First-principles data

harmonic transition-state theory on optB88-vdW//rev-vdW-DF2 run on reaction RhO(MeCp)* → Rh(MeCp)* + O* on Rh(100) (remark: the same calculation in rev-vdW-DF2 missed its lab check on barriers; a ligand is bound by another atom than usual; an adsorbate's ring lies on the surface, and has nearly left its metal) finished: log10 of the backward rate constant in site⁻¹ s⁻¹ at 300 °C and unit coverages = 7.9
PBE0-D3(BJ) on r²SCAN+rVV10 geometries run on amorphous Zn2SiO4, reaction Zn-O + HF → Zn-F + H-O of one molecule with one Zn-O bond, at one 1.95 Å bond picked as typical, with the attacked Zn bonded to 4 O, and the leaving O to 1 Si and 2 Zn at angles of 109° and 135° to the bond (remark: not checked against measurements; a learned potential made the glass; the search is unsure in glasses with a metal) finished: ΔE(free molecule + empty glass → pre-reaction complex) = -0.21 eV
r²SCAN+rVV10 run on (2×1)-reconstructed Si(001) with all other surface sites left bare, band of the bend of CH bonded to three Si (2 modes per cell) at the reacting site before the step Cl* + H* → HCl(g) (at neighbouring atoms of two dimers in one row (Si-Cl and C-H)), computational cell 2.4 nm² in area finished: lowest harmonic frequency in the band = 919 cm-1, harmonic wavenumber of the highest mode in the band = 935 cm-1
r²SCAN+rVV10 run on otherwise bare AlAs(110), reaction AsH2* + H* → AsH* + H2(g) (elimination from an adsorbed fragment; the group's H leaves with the other site's H, and its As atom bonds to that site) at two bonded surface atoms (Al-AsH2 and As-H), slab model with a 1.36 nm² lateral cell (remark: not checked against measurements) finished: reaction energy to the separated products = 0.49 eV
PBEsol on r²SCAN+rVV10 geometries run on freestanding ZrO2 membrane with (100) faces and 6 cation layers, derived from the centrosymmetric Pbcn polymorph, indexed with a = 5.0 Å, b = 5.6 Å, c = 5.2 Å, 1 × (O → 2 F) per 29 Å² surface cell on each side (remark: not checked against measurements; the Pbcn crystal isn't quite a minimum) finished: surface formation energy (mean of both faces, relative to the crystal and free HF and H2O at 0 K) = 0.36 J/m^2, energy measured from bulk monoclinic (P21/c) and reservoirs of free HF and H2O at 0 K = 268.9 meV per cation, abs(E_vac(top face) − E_vac(bottom face)) = 0.01 eV
LAK on r²SCAN+rVV10 geometries run on 2H-WS2 (P63/mmc) with F on 2.08% of the S sites (7.7×10²⁰ cm⁻³), bulk layered crystal, periodic array of neutral dopants, at the undoped r2SCAN+rVV10 lattice, site symmetry m, no spin-orbit coupling (remark: not checked against measurements; another form is close in energy, and other methods may prefer it) finished: calculated ⟨E⟩ − Ev of the majority-spin impurity band in the bandgap = 0.14 eV, calculated lower edge of the majority-spin in-gap impurity band relative to the VBM = 0.09 eV, calculated energy above Ev of the top of the majority-spin impurity band in the band gap = 0.15 eV, electron occupancy of the in-gap impurity band in the majority-spin channel = 100 %, fraction of the majority-spin in-gap impurity band localized on F = 6 %, fraction of the majority-spin in-gap impurity band localized on the nearest neighbors of F = 61 %
DFT-r2SCAN run on a-In–Ga–Zn–O with cation ratio In:Ga:Zn = 1:2:1, Ga atom (neighbours O at 1.84, 1.86, 1.94, 2.11 and 2.17 Å; nearest metal Ga at 2.87 Å; 3.05 Å from the defect) at an O vacancy (charge +2; the missing O was bonded to 1 In and 2 Ga; nearest metals In at 2.4 Å, Ga at 2.4 Å, Zn at 2.7 Å, Zn at 2.8 Å and Zn at 3.0 Å) (remark: not checked against measurements; a learned potential made the glass; without the cell's charged background, about 0.2 eV higher per unit of positive charge; with the core hole its sign may differ) finished: initial-state contribution to the Ga 1s binding energy shift from the average over Ga atoms in the defect-free film = 0.10 eV, initial-state chemical shift of the Ga 1s XPS binding energy from the same atom's defect-free value = 0.41 eV
rev-vdW-DF2 run on hydroxylated monoclinic HfO2(-111) slab carrying 2.3 bridging and 2.3 terminal OH groups per square nanometer, band of the O-H stretch of hydrogen-bonded OH bonded to two Hf (the highest in wavenumber of 3 such; one mode per cell) at the reacting site after the step O-H* + TiCl4 → O-TiCl3* + HCl, computational cell 1.3 nm² in area (remark: such values missed their lab check in r2SCAN+rVV10; the product may have lower forms) finished: band position (harmonic approximation) = 3429 cm-1
collision-limit rate theory on PW6B95-D3(BJ)//ωB97X-D3(BJ) run on the gas-phase protolysis YCl3 + CH3OH → Y(CH3O)Cl2 + HCl (remark: the same calculation in ωB97M-V missed its lab check on rates; no saddle was found, and the real rate may be far lower; the pair may be trapped as a complex) finished: log10 of an upper limit on the rate constant (cm³ molecule⁻¹ s⁻¹) at 100 °C in the high-pressure limit = -13.7, log10 of an upper limit on the rate constant (cm³ molecule⁻¹ s⁻¹) at 200 °C in the high-pressure limit = -12.8, log10 of an upper limit on the rate constant (cm³ molecule⁻¹ s⁻¹) at 300 °C in the high-pressure limit = -12.2, log10 of an upper limit on the rate constant (cm³ molecule⁻¹ s⁻¹) at 400 °C in the high-pressure limit = -11.7
DFT-PBEsol run on Mg_3 on clean Ta-terminated θ-TaN(0001), most stable of the structures adsorbed flat finished: smallest Mg-Mg separation within the cluster = 3.16 Å, shortest distance to a surface Ta atom = 2.90 Å, net Bader charge of the cluster = 2.50 e, total Hirshfeld spin moment of the cluster = 0.0 μB, energy to detach the cluster from the support with its shape held frozen (positive if bound) = 6.31 eV
DFT-r2SCAN run on a-In–Ga–Zn–O with cation ratio In:Ga:Zn = 3:1:1, O atom (bonded to 2 In, 1 Ga and 1 Zn; 2.82 Å from the defect) at interstitial H (charge -1; as a hydroxyl; nearest metals Zn at 2.3 Å, In at 2.4 Å, In at 2.5 Å, In at 3.0 Å and In at 3.2 Å) (remark: not checked against measurements; a learned potential made the glass; it may ionize in a larger cell; metals trap two of the electrons, and in HSE06 such forms are almost never as stable as charge +1; without the cell's charged background, about 0.2 eV higher per unit of positive charge; with the core hole its sign may differ) finished: initial-state contribution to the O 1s binding energy shift from the average over O atoms in the defect-free film = -0.14 eV, initial-state chemical shift of the O 1s XPS binding energy from the same atom's defect-free value = -0.08 eV
DFT-HSE06 run on tetragonal TiBaO3 (No. 99), Pt substituting for Ti (Pt_Ti) (remark: the perfect host is probably unstable at 0 K; spin-orbit coupling matters here, and is left out; less sure for a partly filled d or f shell; the host's gap is unsure) finished: (-2/0) CTL above the VBM = 2.46 eV, (-2/0) CTL below the CBM = 0.89 eV